Computed values

r2SCAN run on HfRuSn (P-62m) finished: Im ε_inter at ħω = 3 eV = 20, Im ε_inter at ħω = 5 eV = 15
r2SCAN run on La₆Ir₄Pd intermetallic (I4̄2m) finished: Im ε_inter at ħω = 3 eV = 19, Im ε_inter at ħω = 5 eV = 9.4
r2SCAN run on Sc₃MgNi₈ intermetallic (R3m) finished: Im ε_inter at ħω = 3 eV = 12, Im ε_inter at ħω = 5 eV = 8.2
r2SCAN run on Zr6Ru7Ga16 (Fm-3m) finished: Im ε_inter at ħω = 0.5 eV = 110, Im ε_inter at ħω = 0.75 eV = 78, Im ε_inter at ħω = 1 eV = 43, Im ε_inter at ħω = 1.25 eV = 35, Im ε_inter at ħω = 1.5 eV = 25, Im ε_inter at ħω = 2 eV = 19
r2SCAN run on Pd₆Al intermetallic (R3̄m) finished: Im ε_inter at ħω = 3 eV = 10, Im ε_inter at ħω = 5 eV = 5.4
r2SCAN run on Ni₂TiGa intermetallic (P6₃/mmc) finished: Im ε_inter at ħω = 3 eV = 22, Im ε_inter at ħω = 5 eV = 8.8
r2SCAN run on BaMg₉In₃ intermetallic (C2/m) finished: Im ε_inter at ħω = 3 eV = 6.9, Im ε_inter at ħω = 5 eV = 1.7
r2SCAN run on La₂Ni intermetallic (Cmcm) finished: Im ε_inter at ħω = 3 eV = 11, Im ε_inter at ħω = 5 eV = 4.8
r2SCAN run on Ca₄Hg₃Cd intermetallic (R3̄m) finished: Im ε_inter at ħω = 3 eV = 5.2, Im ε_inter at ħω = 5 eV = 4.4
r2SCAN run on Ba₂Cu₂AsP (P6̄m2) finished: Im ε_inter at ħω = 3 eV = 8.8, Im ε_inter at ħω = 5 eV = 6.8
r2SCAN run on TiMoAl₂ intermetallic (P4/mmm) finished: Im ε_inter at ħω = 0.5 eV = 86, Im ε_inter at ħω = 0.75 eV = 40, Im ε_inter at ħω = 1 eV = 34, Im ε_inter at ħω = 1.25 eV = 29, Im ε_inter at ħω = 1.5 eV = 22, Im ε_inter at ħω = 2 eV = 23
r2SCAN run on NiPdAgIn (F-43m) finished: Im ε_inter at ħω = 0.5 eV = 26, Im ε_inter at ħω = 0.75 eV = 10, Im ε_inter at ħω = 1 eV = 14, Im ε_inter at ħω = 1.25 eV = 14, Im ε_inter at ħω = 1.5 eV = 13, Im ε_inter at ħω = 2 eV = 16
r2SCAN run on HfTiInN (hafnium titanium indium nitride) (P3̄m1) finished: Im ε_inter at ħω = 3 eV = 14, Im ε_inter at ħω = 5 eV = 11
r2SCAN run on ZrCu₇Al₅ intermetallic (Imm2) finished: Im ε_inter at ħω = 0.5 eV = 99, Im ε_inter at ħω = 0.75 eV = 55, Im ε_inter at ħω = 1 eV = 34, Im ε_inter at ħω = 1.25 eV = 30, Im ε_inter at ħω = 1.5 eV = 24, Im ε_inter at ħω = 2 eV = 20
r2SCAN run on Au2PdIn (F-43m) finished: Im ε_inter at ħω = 3 eV = 9.0, Im ε_inter at ħω = 5 eV = 6.2
r2SCAN run on La₃Ir₂Al₄ intermetallic (C2/m) finished: Im ε_inter at ħω = 0.5 eV = 68, Im ε_inter at ħω = 0.75 eV = 40, Im ε_inter at ħω = 1 eV = 37, Im ε_inter at ħω = 1.25 eV = 31, Im ε_inter at ħω = 1.5 eV = 26, Im ε_inter at ħω = 2 eV = 18
r2SCAN run on Ba₄SrSn₃O₁₂ (barium strontium tin oxide) (Im3̄m) finished: Im ε_inter at ħω = 3 eV = 0.14, Im ε_inter at ħω = 5 eV = 0.71
r2SCAN run on RuCuSn4 (I4/mcm) finished: Im ε_inter at ħω = 0.5 eV = 36, Im ε_inter at ħω = 0.75 eV = 20, Im ε_inter at ħω = 1 eV = 20, Im ε_inter at ħω = 1.25 eV = 23, Im ε_inter at ħω = 1.5 eV = 23, Im ε_inter at ħω = 2 eV = 27
r2SCAN run on SrLaPt₂P₂ (strontium lanthanum platinum phosphide) (P6₃/mmc) finished: Im ε_inter at ħω = 3 eV = 8.6, Im ε_inter at ħω = 5 eV = 6.5
r2SCAN run on ScPt₂Al₂ intermetallic (P2₁/m) finished: Im ε_inter at ħω = 3 eV = 11, Im ε_inter at ħω = 5 eV = 11
r2SCAN run on Ba₂RhHfO₆ (barium rhodium hafnium oxide) (Fm3̄m) finished: Im ε_inter at ħω = 0.5 eV = 0.90, Im ε_inter at ħω = 0.75 eV = 0.17, Im ε_inter at ħω = 1 eV = 0.04, Im ε_inter at ħω = 1.25 eV = 0.05, Im ε_inter at ħω = 1.5 eV = 0.17, Im ε_inter at ħω = 2 eV = 1.6
r2SCAN run on B2 YIn finished: Im ε_inter at ħω = 0.5 eV = 9.9, Im ε_inter at ħω = 0.75 eV = 15, Im ε_inter at ħω = 1 eV = 38, Im ε_inter at ħω = 1.25 eV = 44, Im ε_inter at ħω = 1.5 eV = 34, Im ε_inter at ħω = 2 eV = 25
r2SCAN run on Y₃IrPtAgIn₃ (P6̄) finished: Im ε_inter at ħω = 3 eV = 13, Im ε_inter at ħω = 5 eV = 6.4
r2SCAN run on Ti2IrCu (Fm-3m) finished: Im ε_inter at ħω = 0.5 eV = 85, Im ε_inter at ħω = 0.75 eV = 40, Im ε_inter at ħω = 1 eV = 43, Im ε_inter at ħω = 1.25 eV = 44, Im ε_inter at ħω = 1.5 eV = 22, Im ε_inter at ħω = 2 eV = 9.7
r2SCAN run on Mg₂AgAl intermetallic (Amm2) finished: Im ε_inter at ħω = 0.5 eV = 85, Im ε_inter at ħω = 0.75 eV = 41, Im ε_inter at ħω = 1 eV = 32, Im ε_inter at ħω = 1.25 eV = 37, Im ε_inter at ħω = 1.5 eV = 40, Im ε_inter at ħω = 2 eV = 25
r2SCAN run on Rh₄SnSb₃ (rhodium tin antimonide) (Pm) finished: Im ε_inter at ħω = 0.5 eV = 18, Im ε_inter at ħω = 0.75 eV = 15, Im ε_inter at ħω = 1 eV = 18, Im ε_inter at ħω = 1.25 eV = 20, Im ε_inter at ħω = 1.5 eV = 22, Im ε_inter at ħω = 2 eV = 22
r2SCAN run on BaRuSn₃ intermetallic (I4mm) finished: Im ε_inter at ħω = 3 eV = 13, Im ε_inter at ħω = 5 eV = 7.7
r2SCAN run on NbRuRhPd intermetallic (Pmmm) finished: Im ε_inter at ħω = 0.5 eV = 41, Im ε_inter at ħω = 0.75 eV = 41, Im ε_inter at ħω = 1 eV = 43, Im ε_inter at ħω = 1.25 eV = 39, Im ε_inter at ħω = 1.5 eV = 52, Im ε_inter at ħω = 2 eV = 48
r2SCAN+rVV10 run on NaAg₄Br₆ (sodium silver bromide) (Amm2) finished: Im ε_inter at ħω = 3 eV = 0.08, Im ε_inter at ħω = 5 eV = 4.8
r2SCAN run on Ca₃Au₂Sb (calcium gold antimonide) (P3̄m1) finished: Im ε_inter at ħω = 3 eV = 9.2, Im ε_inter at ħω = 5 eV = 4.3
r2SCAN run on Sr₂Zn₆Si₃ (strontium zinc silicide) (P6̄2m) finished: Im ε_inter at ħω = 0.5 eV = 10, Im ε_inter at ħω = 0.75 eV = 15, Im ε_inter at ħω = 1 eV = 20, Im ε_inter at ħω = 1.25 eV = 12, Im ε_inter at ħω = 1.5 eV = 13, Im ε_inter at ħω = 2 eV = 19
r2SCAN run on Zr₂BeP (zirconium beryllium phosphide) (P2₁/m) finished: Im ε_inter at ħω = 0.5 eV = 31, Im ε_inter at ħω = 0.75 eV = 20, Im ε_inter at ħω = 1 eV = 20, Im ε_inter at ħω = 1.25 eV = 19, Im ε_inter at ħω = 1.5 eV = 22, Im ε_inter at ħω = 2 eV = 17